Simulation summary

Crystal  Space group  Case  Theory  Remark  Result
inward migration of atomic nitrogen at the (100) surface of copper  -  N areal density 1.7 nm⁻², from the energetically preferred site in the top 2.15 Å to that 2.15–4.3 Å below the surface  BEEF-vdW on rescaled rev-vdW-DF2 geometries  -  overall energy barrier without zero-point correction 0.46 eV
LiIrAl2  Fm-3m  r2SCAN structure  r2SCAN meta-GGA  -  average Fermi velocity 9.07 ×10⁵ m/s
densified amorphous SiO₂ network  -  one CO molecule, one amorphous cell, at its Si8O8 ring bottleneck, nearest atom 1.67 Å from the center in the gas-free matrix, minimum penetrant–matrix distance C–O 2.42 Å  r2SCAN+rVV10  the glass is a bond-switching model  jump length across the barrier 8.3 Å; maximum displacement of any glass atom between the initial and final states of the hop 0.3 Å; hopping barrier for that one jump from its shallower minimum, using coarser settings 1.38 eV; migration energy E_m for that individual jump from its deeper side, computed with coarser settings 1.77 eV
Hf₀.₅Zr₀.₅O₂ in the polar orthorhombic phase (space group Pca2_1, No. 29) with uncompensated V_O on 1.56% of O sites  -  (001) film, -2% biaxial strain, Hf₁₆Zr₁₆O₆₃ SQS cell, homogeneous polarization switching via the tetragonal phase  r2SCAN+rVV10  -  anion switching displacement relative to the cations (mean) 0.618 Å; path-averaged effective charge of an anion -2.03 e
3C-SiC  F4̄3m  -  HSE06 (partly with r2SCAN force constants) + Boltzmann transport (3- and 4-phonon scattering)  only informally compared with measurements  lattice thermal conductivity κ_pure at room temperature (no phonon-isotope scattering) 640 W/(m K)
Te-doped 3C-SiC (F-43m, 7.6×10²⁰ cm⁻³, 1.56% of Si sites substituted)  -  periodically repeated neutral dopants, lattice constants fixed at the undoped r2SCAN values, no SOC  r2SCAN meta-GGA  the same calculation in HSE06 missed its lab check  theoretical Δ(E_C − E_V) of the pristine host with the same density n of jellium-compensated electrons -0.013 eV; optical mass m_opt with the donors replaced by host atoms and jellium at the same free-electron count 0.371 m_0; unscreened ω_p of the jellium-compensated pristine host at equal electron concentration 2.37 eV
amorphous InGaZnO₄ with a low mass density of 4.75 g cm⁻³  -  pristine, quenched model 6  r2SCAN ΔSCF  such values missed their lab check; a learned potential made the glass  change in the mean O 1s − In 3d binding energy difference relative to crystalline In₂O₃ 0.05 eV; Δ(ΔBE) vs. crystalline β-Ga₂O₃ (mean O 1s BE minus mean Ga 2p BE) -0.29 eV; change in the mean O 1s − Zn 2p binding energy difference relative to crystalline ZnO -0.30 eV
bare W(110) slab  -  reaction HfCp(NMe2)3 → Hf(C5H5)(NMe2)2* + NMe2* (HfCp(NMe2)3 = (cyclopentadienyl)tris(dimethylamido)hafnium) at a full inhibitor layer of N,N-dimethylaniline (bound by PhNMe2 → C8H10N* + ½ H2; 2.0 per nm²), A = 1.48 nm² per cell  r2SCAN+rVV10  not checked against measurements; from a constrained structure, not a true saddle  TS energy relative to separated reactants 5.80 eV; activation barrier from the adsorbed state 6.73 eV; E_TS(inhibited) − E_TS(uninhibited), each at its best site 8.77 eV
(0001)-oriented β-Si₃N₄ covered by NH₂ and NH species at respective areal densities of 6.0 and 6.0 per nm²  -  etch step (*N)2SnF2 + HCl(g) → (*N)SnClF2 + *NH (HCl breaking the Sn-N back bond; once the site has reacted with 1 HF; Sn in place of the reacting Si atom; the site also has a dative bond to *NH2), simulation cell of 1.50 nm²  HSE06-D3(BJ)//r2SCAN+rVV10  r2SCAN+rVV10 missed its lab check on barriers; a higher saddle may lie on the way  barrier height relative to the separated reactants 1.93 eV; reverse barrier height (from an intermediate state) 2.39 eV
molybdenum silicide MoSi₂  I4/mmm  free-standing 0.39 nm thick (001) film, slab of 3 atomic layers cleaved to leave Si 1.29 Å above the underlying Mo plane on each face  PBEsol on rescaled r2SCAN geometries  this method missed its lab check on elements' work functions; the relaxation wasn't fully converged  Φ 4.44 eV
isolated F⁰–Ga⁰ atom pair  -  lowest potential curve found, separated-atom asymptote set to zero  scalar-relativistic LDA  not checked against measurements  V(r = 0.15 Å) 9403.5 eV; V(r = 0.2 Å) 5354.3 eV; V(r = 0.25 Å) 3389.5 eV; V(r = 0.3 Å) 2271.9 eV; V(r = 0.35 Å) 1528.5 eV; V(r = 0.4 Å) 1052.7 eV
ZB GaAs  -  O substitutional on As, charge 0, spin 1/2, about C3v symmetry, nucleus: As with 4 Ga at 2.45 to 2.46 Å, 10.08 Å from the atom with the most spin, mean of 3 alike  PBEsol on HSE06 geometries  this charge is never the stable one; the isotropic part lacks core polarization; in a test radical the isotropic part was over 25% off the all-electron value  isotropic hyperfine coupling to arsenic-75 16.4 MHz; ⁷⁵As anisotropic HFCC (A∥ − A_iso)/2 -0.36 MHz
second intermediate in the aqueous cleavage of the Si-O bond of SiF2-O in the ring SiF2O(SiH2O)2 (a cluster model of strained SiO2) by HF2⁻  -  3 further explicit waters, etchant at 1 mol/L, associative path; at this point: adduct  B3LYP-D4/C-PCM  -  Si–O(leaving group) distance 1.767 Å
amorphous multicomponent oxide with In, Ga and Zn cations in a mole ratio of 1:2:1  -  O atom (neighbours Ga at 1.86 Å (which has 3 O), Ga at 1.89 Å (5 O), Zn at 1.93 Å (4 O); 2.48 Å from the defect) at an O vacancy (charge 0; the missing O was bonded to 2 Ga and 1 Zn; nearest metals Ga at 1.5 Å, Ga at 1.6 Å, Zn at 2.1 Å, Zn at 3.4 Å and Ga at 3.5 Å)  LAK with a full core hole on r2SCAN geometries  such values missed their lab check; a learned potential made the glass  change in oxygen K-edge X-ray absorption onset energy from that of the same atom without the defect -0.30 eV; shift of the intensity-weighted mean energy of the O K-edge absorption vs. the same atom with the defect absent -0.03 eV
reaction NbH3Cp2(g) + 4/3 Si3H8(g) → NbSi2(s) + 2 cyclo[CH(SiH3)CHCHCHCH](g) + 23/6 H2(g)  -  -  RPBE//rev-vdW-DF2  this method missed its lab check, putting depositions too far uphill  reaction energy (electronic) -0.74 eV; Gibbs free energy of reaction at 200 °C and 1 bar partial pressure of each gas -2.77 eV; Gibbs free energy of reaction at 300 °C and 1 bar partial pressure of each gas -3.15 eV; Gibbs free energy of reaction at 400 °C and 1 bar partial pressure of each gas -3.54 eV
one Cl atom replacing one O atom in amorphous In-Ga oxide (In:Ga atomic ratio 1:5)  -  O site, originally CN = 3 with r(O–Ga) = 1.87, 1.91, 1.92 Å  HISS  a learned potential made the glass; not checked against measurements; one site in one model  energy change on filling the oxygen vacancy from ½Cl₂ (charge 0 before and +1 after, Fermi level at the conduction band edge, negative if favourable) -1.34 eV; energy change on filling the oxygen vacancy from ½Cl₂ (charge +2 before and +1 after, Fermi level at the conduction band edge, negative if favourable) -1.68 eV
isolated Os⁰–Bi⁰ atom pair  -  lowest potential curve found, separated-atom asymptote set to zero  scalar-relativistic LDA  not checked against measurements; lacks spin-orbit coupling, which matters here  V(r = 2 Å) -0.942 eV; V(r = 2.2 Å) -3.624 eV; V(r = 2.4 Å) -4.101 eV
pristine monoclinic ZrO₂(1̄11)  -  ligand transfer O* + SO2Cl2 → O-SO2Cl* + Cl*, which hands Cl to a top Zr atom (originally bonded to 6 O), surface area of 1.33 nm² per cell  r2SCAN+rVV10  -  chlorine-zirconium distance in the transition-state geometry, for the bond that forms 2.94 Å; sulfur-oxygen distance in the transition-state geometry, for the bond that forms 2.26 Å; sulfur-chlorine distance in the transition-state geometry, for the bond that breaks 2.12 Å; lower bound on the magnitude of the transition-state imaginary frequency 147 cm-1
reaction of TaF₅ with H₂O₂ to form Ta(OOH)F₄ and HF in the gas phase  -  -  transition-state theory with Eckart tunneling on PW6B95-D3(BJ)//ωB97X-D3(BJ)  the same calculation in ωB97M-V missed its lab check on rates  log10 k_HPL at 100 °C (k in cm³/molecule/s) -17.0; log10 k_HPL at 200 °C (k in cm³/molecule/s) -16.3; log10 k_HPL at 300 °C (k in cm³/molecule/s) -15.8; log10 k_HPL at 400 °C (k in cm³/molecule/s) -15.4
SiH₂Cl₂ adsorption on clean P4_2/mnm TiO₂(110)  -  coverage 0.87 × 10¹⁴ cm⁻², molecular state  r2SCAN+rVV10  at best metastable, as a reacted form is lower in r2SCAN+rVV10  shortest interfacial Cl-Ti bond, adsorbate Cl to substrate Ti 2.89 Å; largest change in Si-Cl bond length on adsorption 0.021 Å; largest change in Si-H bond length on adsorption -0.010 Å
single Zn atom on suspended 1H-MoS₂ monolayer with a 21.8° 5-7 tilt grain boundary having S-S bonds  -  -  r2SCAN+rVV10  this method missed its lab check  binding strength at the deepest site, measured from the isolated atom (positive if bound) 1.05 eV; formation energy at the most stable site, referenced to bulk Zn 0.63 eV; energy change from an adatom on the pristine sheet to the most stable site -0.86 eV
elementary step CHCHCHCHCCHC* + O* → CCHCHCHCCHC* + OH* on Ru(101̄1)  -  -  rev-vdW-DF2  this method missed its lab check  activation energy relative to the separately adsorbed reactants 1.33 eV
Mo bulk crystal  Im-3m  etch reaction Mo(s) + Hacac(g) → Mo(acac)(g) + 0.5 H2(g)  RPBE//r2SCAN+rVV10  only r2SCAN+rVV10 has a lab check's verdict; another spin state is close in energy  energy of the overall reaction per atom removed 4.39 eV
amorphous HfO₂ film on amorphous InGaZnO₄  -  In atom (bonded to 6 O at 2.11 to 2.33 Å; 4.5 Å into the amorphous InGaZnO4 from the interface) in a stack  PBEsol ΔSCF on HSE06 geometries  atoms' shifts narrowly missed their lab check; one small model of the interface  core-level shift (CLS) of In 3d from its mean binding energy at interior sites of the amorphous InGaZnO₄ -0.10 eV; initial-state contribution to the In 3d core-level shift relative to the mean line inside the amorphous InGaZnO₄ -0.15 eV; total minus initial-state In 3d core-level shift (both relative to the mean line inside the amorphous InGaZnO₄) 0.05 eV